DFT results

At the DFT-r2SCAN level, PbSi$_3$C$_3$Sn [#6] (-2% equibiaxial strain in (001)) shows a maximum first-shell Sn–neighbour separation r$_{max}$ of 2.391 Å and a perpendicular strain ε$_⊥$ along the (001) normal of 1.292 %.
According to DFT-HSE06, SnKH [#40] (-2% equibiaxial strain in (001)) has a maximum first-shell Sn–neighbour separation r$_{max}$ of 1.801 Å and a perpendicular strain ε$_⊥$ along the (001) normal of 1.990 %.
According to DFT-r2SCAN, ordered Sn$_{0.2}$Ge$_{0.8}$ [#74] (+1.2% equibiaxial strain in (100)) has a maximum first-shell Sn–neighbour separation r$_{max}$ of 2.632 Å and a perpendicular strain ε$_⊥$ along the (100) normal of -0.627 %.
According to DFT-HSE06, Pb$_4$SnSeTe$_4$ [#12] (uniaxial strain ε = -1% along [001]) has a maximum first-shell Sn–neighbour separation r$_{max}$ of 3.174 Å and an avg. transverse strain ε$_T$ of 0.347 %.
According to DFT-r2SCAN, SnSr$_2$O$_2$SeS [#8] (+0.5% equibiaxial strain in (100)) has a maximum first-shell Sn–neighbour separation r$_{max}$ of 1.984 Å and a perpendicular strain ε$_⊥$ along the (100) normal of -0.350 %.
At the DFT-r2SCAN level, ordered Sn$_{0.5}$Ge$_{0.5}$ [#53] (uniaxial strain ε = +1% along [010]) shows a maximum first-shell Sn–neighbour separation r$_{max}$ of 2.835 Å and an avg. transverse strain ε$_T$ of -0.233 %.
According to DFT-r2SCAN, SnSi$_6$C [#6] (-2.25% equibiaxial strain in (100)) has a maximum first-shell Sn–neighbour separation r$_{max}$ of 2.569 Å and a perpendicular strain ε$_⊥$ along the (100) normal of 0.720 %.
At the DFT-r2SCAN level, post-perovskite SnCaO$_3$ (uniaxial strain ε = -2% along [100]) shows a maximum first-shell Sn–neighbour separation r$_{max}$ of 2.091 Å and an avg. transverse strain ε$_T$ of 0.330 %.
At the DFT-HSE06 level, SnTaNbO6 [Cm] (-0.5% biaxial strain in the (001) plane) (remark: doubtful: two programs disagree under PBEsol) shows a maximum first-shell Sn–neighbour separation r$_{max}$ of 3.043 Å.
At the DFT-r2SCAN level, SnSi$_2$Ge$_3$ [#8] (-2% equibiaxial strain in (001)) shows a maximum first-shell Sn–neighbour separation r$_{max}$ of 2.610 Å and a perpendicular strain ε$_⊥$ along the (001) normal of 1.221 %.
At the DFT-r2SCAN level, ordered Sn$_{0.5}$Si$_{0.5}$O$_2$ [#65] (-4.5% equibiaxial strain in (001)) shows a maximum first-shell Sn–neighbour separation r$_{max}$ of 2.010 Å and a perpendicular strain ε$_⊥$ along the (001) normal of 3.520 %.
At the r2SCAN+rVV10 level, SnSTe [#12] (+1.6% equibiaxial strain in (100)) shows a maximum first-shell Sn–neighbour separation r$_{max}$ of 2.918 Å and a perpendicular strain ε$_⊥$ along the (100) normal of -1.586 %.